Calculated properties

regular O atom near the interface of GeO2 on Ge(001), 0.6 Å into the amorphous GeO2 from interface 1, total charge +1, reaction: H in a bond of the channel → H on the interface's O by DFT-HSE06 (remark: one path at one site in one model; an end point may not be fully relaxed; the path dips below its start; the reactants have a lower arrangement; not checked against measurements) -> energy of the final state relative to the initial state -1.36 eV
HfO4Zr (Pc, #7), scandium-fluorine pair (ScHf–FO), polar orthorhombic phase, Hf and Zr in alternate (001) planes, charge -2, on the O site with 2 Zr at 2.04 to 2.16 Å and 1 Hf at 2.13 Å, atom: Zr with 6 O at 2.10 to 2.24 Å and 1 F at 2.20 Å, 2.2 Å from the defect by DFT-r2SCAN -> net Bader charge on Zr in the ground state 2.40 e, Zr Bader charge variation ΔQ with respect to the perfect lattice -0.27 e
O3W (P2_1/c, #14), cerium-for-tungsten substitution (CeW) by DD-RSH-CAM (remark: less sure for a partly filled d or f shell; not checked against measurements) -> transition level (0/2-) above Ev 2.03 eV, transition level (0/2-) below Ec 1.83 eV
HfO4Si (I4_1/amd, #141), nitrogen-boron pair (NO–BSi), charge +3, spin 1/2, about C1 symmetry, nucleus: O with 1 B at 1.41 Å and 2 Hf at 2.13 to 2.34 Å, 2.58 Å from the atom with the most spin by r2SCAN on HSE06 geometries (remark: in a test radical the isotropic part was over 25% off the all-electron value) -> isotropic ¹⁷O hyperfine constant A_iso -1.28 MHz, anisotropic ¹⁷O hyperfine coupling constant b (A∥ = a + 2b) -2.08 MHz
gaseous ZnMe(OH), name: hydroxo(methyl)zinc by G0W0@ωB97X-D3(BJ)//ωB97X-D3(BJ) (remark: not checked against measurements) -> ionization energy of occupied level 2, counted from the highest, degenerate levels grouped 10.8 eV, ionization energy of occupied level 3, counted from the highest, degenerate levels grouped 11.8 eV, ionization energy of occupied level 4, counted from the highest, degenerate levels grouped 14.0 eV, ionization energy of occupied level 5, counted from the highest, degenerate levels grouped 14.0 eV, ionization energy of occupied level 6, counted from the highest, degenerate levels grouped 14.9 eV, ionization energy of occupied level 7, counted from the highest, degenerate levels grouped 17.2 eV
Pt(CO)* → Pt* + CO* on the Pt(111) surface by harmonic transition-state theory on rev-vdW-DF2 (remark: this method missed its lab check on barriers) -> log₁₀ of the forward rate constant kf (s⁻¹) at 200 °C 6.5, log₁₀ of the forward rate constant kf (s⁻¹) at 300 °C 7.5, log₁₀ of the forward rate constant kf (s⁻¹) at 400 °C 8.3, log10 of the reverse rate coefficient in s⁻¹ per surface site at 300 °C, for unit coverages of the reacting species 10.4
NbSi2 (P6_222, #180), diffusion of interstitial carbon by r2SCAN+rVV10 on rescaled r2SCAN geometries (remark: not checked against measurements) -> Em (3D diffusion, without ZPE) 1.21 eV, Em for 3D diffusion (incl. r2SCAN ZPE) 1.19 eV
reaction H2* + Cl* → HCl* + H* on Ru/Si-terminated CsCl-type RuSi(110) precovered with 8.2 Cl per nm², simulation cell of 0.97 nm² in the surface plane by r2SCAN+rVV10//rev-vdW-DF2 (remark: the same calculation in rev-vdW-DF2 missed its lab check on clean surfaces' barriers; the surface itself rearranges; the layer rearranges into a lower form than its reference; the layer has a lower arrangement that the search missed; the layer rearranges into a higher form than its reference, and a lower one may exist; the search may have missed a lower arrangement of the layer) -> activation barrier for the back reaction starting from separately adsorbed products 1.16 eV